formula & space group & method & result \\
\hline
ZnBeF4 & P3_121, no. 152 & r2SCAN meta-GGA & density ρ 3.29 g cm⁻³; energy relative to competing phases 77 meV atom⁻¹; crystal binding energy relative to isolated atoms 4.43 eV per atom \\
Ni2IrPt2AgAu & Cmmm & r2SCAN+rVV10 & density ρ 16.81 g cm⁻³; energy relative to competing phases 76 meV atom⁻¹; crystal binding energy relative to isolated atoms 5.25 eV per atom; DOS at E_F 0.66 per eV per atom \\
ordered W0.5Mo0.5S2 & P-6m2, no. 187 & r2SCAN+rVV10 & density ρ 6.25 g cm⁻³; energy relative to competing phases 1 meV atom⁻¹ \\
NiAu2Pb3Bi3 & P-62m & r2SCAN meta-GGA & density ρ 12.44 g cm⁻³; crystal binding energy relative to isolated atoms 2.97 eV per atom; DOS at E_F 0.438 per eV per atom \\